With LAK on r²SCAN geometries, we obtain for an O atom (bonded to 2 In and 2 Ga; to 2 In and 1 Ga without the defect; 2.65 Å from the defect) at interstitial H (charge -1; as H on metal; nearest metals In at 1.9 Å, In at 2.3 Å, In at 2.7 Å, In at 3.2 Å and Ga at 3.4 Å) in amorphous In-Ga oxide (In:Ga = 1:1) (remark: such values missed their lab check; a learned potential made the glass; usually not the lowest form at this charge) a ¹⁷O quadrupolar coupling constant C_Q of -1.86 MHz. Calculations on an O atom (neighbours In at 2.12 Å (which has 4 O), Ga at 2.12 Å (6 O), In at 2.13 Å (6 O), In at 2.42 Å (6 O); 2.21 Å from the defect) at an O vacancy (charge +2; the missing O was bonded to 3 In and 1 Ga; nearest metals In at 2.1 Å, Ga at 2.3 Å, In at 2.5 Å, In at 3.0 Å and Ga at 3.3 Å) in a-InGaZnO4 with HSE06 on r²SCAN geometries (remark: such values missed their lab check; a learned potential made the glass; includes a lasting rearrangement of the glass) yield a ¹⁷O quadrupolar coupling constant C_Q of -3.17 MHz and an electric field gradient asymmetry parameter of 0.30. Calculations on an O atom (bonded to 3 Ga; 1.94 Å from the defect) at interstitial H (charge -1; as a hydroxyl; nearest metals Ga at 2.3 Å, Zn at 2.5 Å, Ga at 2.8 Å, Zn at 2.8 Å and Ga at 2.9 Å) in amorphous 1:3:2 indium-gallium-zinc oxide with r²SCAN (remark: such values missed their lab check; a learned potential made the glass; metals trap two of the electrons, and in HSE06 such forms are almost never as stable as charge +1; the sign means little, as η is near 1) yield a ¹⁷O quadrupolar coupling constant C_Q of 4.14 MHz and an electric field gradient asymmetry parameter of 0.91. With LAK on r²SCAN geometries, we obtain for an O atom (bonded to 3 Ga; 3.85 Å from the defect) at interstitial H (charge -1; as H on metal; nearest metals Ga at 1.6 Å, Ga at 2.2 Å, Ga at 3.0 Å, Zn at 3.1 Å and Zn at 3.3 Å) in amorphous GaZnO_x (Ga/Zn = 1/1) (remark: such values missed their lab check; a learned potential made the glass; usually not the lowest form at this charge) a ¹⁷O quadrupolar coupling constant C_Q of 5.65 MHz. Calculations on an O atom (bonded to 4 In; to 3 In without the defect; 2.58 Å from the defect) at an O vacancy holding one H (charge -1; as H on metal; the missing O was bonded to 2 In and 2 Zn; nearest metals Zn at 1.9 Å, In at 2.1 Å, In at 2.1 Å, Zn at 2.5 Å and In at 3.2 Å) in amorphous 5:1:6 indium-gallium-zinc oxide with r²SCAN (remark: such values missed their lab check; a learned potential made the glass; it may ionize in a larger cell; metals trap two of the electrons, and in HSE06 such forms are almost never as stable as charge +1) yield a ¹⁷O quadrupolar coupling constant C_Q of 3.01 MHz and an electric field gradient asymmetry parameter of 0.67. Calculations on an O atom (bonded to 1 Ga and 2 Zn at 1.82 to 1.92 Å) in amorphous In-Ga-Zn oxide (In:Ga:Zn = 1:1:4) (defect-free, quenched sample 4) with LAK on r²SCAN geometries (remark: such values missed their lab check; a learned potential made the glass) yield a ¹⁷O quadrupolar coupling constant C_Q of 4.78 MHz. With r²SCAN, we obtain for an O atom (bonded to 4 In; 3.09 Å from the defect) at interstitial H (charge +1; as a hydroxyl; nearest metals In at 2.6 Å, Zn at 2.6 Å, In at 2.7 Å, In at 2.9 Å and In at 3.0 Å) in amorphous InZnO_x (In/Zn = 1/1) (remark: such values missed their lab check; a learned potential made the glass; includes a lasting rearrangement of the glass) a ¹⁷O quadrupolar coupling constant C_Q of -2.57 MHz and an electric field gradient asymmetry parameter of 0.33. With r²SCAN with semicore states, we obtain for an O atom (bonded to 4 Zn at 1.91 to 2.11 Å) in amorphous In-Ga-Zn oxide (In:Ga:Zn = 1:1:2) (defect-free, quenched sample 1) (remark: such values missed their lab check; a learned potential made the glass) a ¹⁷O quadrupolar coupling constant C_Q of 2.27 MHz. Calculations on an O atom (bonded to 4 In; 3.74 Å from the defect) at an O vacancy (charge 0; the missing O was bonded to 3 In and 1 Ga; nearest metals In at 1.9 Å, In at 2.2 Å, In at 2.5 Å, Ga at 3.1 Å and Ga at 3.5 Å) in amorphous InGaO_x (In/Ga = 3/1) with LAK on r²SCAN geometries (remark: such values missed their lab check; a learned potential made the glass; it may ionize in a larger cell; includes a lasting rearrangement of the glass; the sign means little, as η is near 1) yield a ¹⁷O quadrupolar coupling constant C_Q of 2.19 MHz. Calculations on an O atom (bonded to 1 In, 1 Ga and 1 Zn; 3.35 Å from the defect) at an O vacancy holding two H (charge 0; as two H on metals; the missing O was bonded to 1 In and 2 Ga; nearest metals Ga at 1.8 Å, In at 2.1 Å, Ga at 2.5 Å, Zn at 3.3 Å and Ga at 3.4 Å) in amorphous 2:3:1 indium-gallium-zinc oxide with HSE06 on r²SCAN geometries (remark: such values missed their lab check; a learned potential made the glass) yield a ¹⁷O quadrupolar coupling constant C_Q of 5.54 MHz. Calculations on an O atom (neighbours Ga at 1.81 Å (which has 4 O), In at 2.13 Å (5 O), In at 2.15 Å (7 O); 2.25 Å from the defect) at an O vacancy (charge +2; the missing O was bonded to 2 In and 2 Ga; nearest metals Ga at 2.2 Å, In at 2.6 Å, In at 2.7 Å, Ga at 2.7 Å and Ga at 3.4 Å) in amorphous InGaO_x (In/Ga = 2/1) with LAK on r²SCAN geometries (remark: such values missed their lab check; a learned potential made the glass) yield a ¹⁷O quadrupolar coupling constant C_Q of 5.16 MHz and an electric field gradient asymmetry parameter of 0.36. Calculations on an O atom (bonded to 2 In and 1 Zn; 2.83 Å from the defect) at an O vacancy holding one H (charge +1; as H on metal; the missing O was bonded to 2 In and 1 Zn; nearest metals Zn at 1.8 Å, In at 2.0 Å, In at 2.3 Å, In at 3.3 Å and Zn at 3.5 Å) in amorphous 2:1:3 indium-gallium-zinc oxide with r²SCAN (remark: such values missed their lab check; a learned potential made the glass) yield a ¹⁷O quadrupolar coupling constant C_Q of 5.36 MHz and an electric field gradient asymmetry parameter of 0.51. Calculations on an O atom (bonded to 3 In; to 4 In without the defect; 2.99 Å from the defect) at an O vacancy (charge +2; the missing O was bonded to 2 In, 1 Ga and 1 Zn; nearest metals Ga at 2.1 Å, In at 2.4 Å, In at 2.5 Å, Zn at 2.7 Å and In at 3.0 Å) in amorphous 4:2:3 indium-gallium-zinc oxide with r²SCAN (remark: such values missed their lab check; a learned potential made the glass) yield a ¹⁷O quadrupolar coupling constant C_Q of -3.47 MHz and an electric field gradient asymmetry parameter of 0.87. With HSE06 on r²SCAN geometries, we obtain for an O atom (bonded to 1 In, 2 Ga and 1 Zn; 3.16 Å from the defect) at an O vacancy holding one H (charge +1; as H on metal; the missing O was bonded to 2 In and 1 Ga; nearest metals In at 2.0 Å, In at 2.4 Å, Ga at 2.4 Å, Ga at 3.2 Å and Zn at 3.5 Å) in amorphous 3:1:2 indium-gallium-zinc oxide (remark: such values missed their lab check; a learned potential made the glass) a ¹⁷O quadrupolar coupling constant C_Q of -2.77 MHz. With HSE06 on r²SCAN geometries, we obtain for an O atom (bonded to 1 In and 3 Zn; 2.95 Å from the defect) at an O vacancy holding one H (charge -1; as H on metal; the missing O was bonded to 4 Zn; nearest metals Zn at 1.8 Å, Zn at 1.9 Å, Zn at 2.2 Å, Zn at 2.8 Å and Zn at 3.4 Å) in amorphous InZnO_x (In/Zn = 1/5) (remark: such values missed their lab check; a learned potential made the glass; it may ionize in a larger cell; metals trap two of the electrons, and in HSE06 such forms are almost never as stable as charge +1) a ¹⁷O quadrupolar coupling constant C_Q of -2.71 MHz. With r²SCAN, we obtain for an O atom (bonded to 2 In and 1 Ga; 3.79 Å from the defect) at an O vacancy holding one H (charge -1; as H on metal; the missing O was bonded to 1 Ga and 2 Zn; nearest metals Zn at 1.6 Å, Ga at 1.6 Å, Zn at 2.2 Å, Zn at 2.6 Å and In at 3.3 Å) in amorphous 2:1:1 indium-gallium-zinc oxide (remark: such values missed their lab check; a learned potential made the glass; the structure isn't a minimum in HSE06; it may ionize in a larger cell; metals trap two of the electrons, and in HSE06 such forms are almost never as stable as charge +1) a ¹⁷O quadrupolar coupling constant C_Q of 4.98 MHz and an electric field gradient asymmetry parameter of 0.69. Calculations on an O atom (bonded to 2 In and 1 Ga at 1.79 to 2.20 Å) in amorphous 1:2:1 indium-gallium-zinc oxide (quenched sample no. 1, free of defects) with r²SCAN (remark: such values missed their lab check; a learned potential made the glass) yield a ¹⁷O quadrupolar coupling constant C_Q of 5.58 MHz and an electric field gradient asymmetry parameter of 0.26. With r²SCAN, we obtain for an O atom (bonded to 2 In, 1 Ga and 1 Zn; 3.06 Å from the defect) at an O vacancy (charge +2; the missing O was bonded to 3 In and 1 Ga; nearest metals In at 2.3 Å, In at 2.3 Å, Ga at 2.5 Å, In at 2.6 Å and In at 3.4 Å) in amorphous 5:1:3 indium-gallium-zinc oxide (remark: such values missed their lab check; a learned potential made the glass) a ¹⁷O quadrupolar coupling constant C_Q of 2.32 MHz and an electric field gradient asymmetry parameter of 0.58.